With r²SCAN-L, we obtain for CaAg2In (Fm-3m) a calculated E_g of 0.00 eV.